Crystal  Space group  System  Theory  Result
CsF6NaSe  P312, trigonal  (0001) biaxial strain, ε = -1%  DD-r2SCANH  calculated energy gap 8.62 eV
C2V2Zr  R-3m, rhombohedral  -  PBEsol+DMFT  max. long-lived d moment (PM state) 0.095 Bohr magnetons; highest instantaneous on-site magnetic moment of the d electrons 1.752 Bohr magnetons; effective mass enhancement 1.186